{"formula": "reaction Ru(EtCp)(dmpd)* → Ru(CH3C(CH)CHC(CH2)CH3)(EtCp)* + H* on Ru(10-15) precovered with 11.8 H per nm²", "case": "1.69 nm² cell, dmpd: 2,4-dimethylpentadienyl", "xc": "RPBE//rev-vdW-DF2", "remark": "the reactant is unbound in this method, so this means little", "activation energy from the adsorbed reactant [eV]": 0.16}
{"formula": "reaction Ir(Me-amd)(CO)2* → Ir(Me-amd)(CO)* + CO* on Ir(111) precovered with 5.6 CO per nm²", "case": "1.61 nm² cell, Me-amd: N,N'-dimethylacetamidinate", "xc": "rev-vdW-DF2", "remark": "this method missed its lab check on clean surfaces' barriers; the barrier may be too high, as the path starts above the reactants' lowest state", "activation energy from the adsorbed reactant [eV]": 0.33, "energy of the activated complex relative to the reactant in the gas phase [eV]": -2.23, "change in transition-state energy from the clean surface, with both energies relative to the gas [eV]": 1.09}
{"formula": "H abstraction from adsorbed BH2OC(CF3)(CHC(CF3)(O)), giving BHOC(CF3)(CHC(CF3)(O))* + H*, on Rh(211)", "xc": "rev-vdW-DF2", "remark": "this method missed its lab check; a lower, chelated state may have been missed", "activation energy from the adsorbed reactant [eV]": 0.18}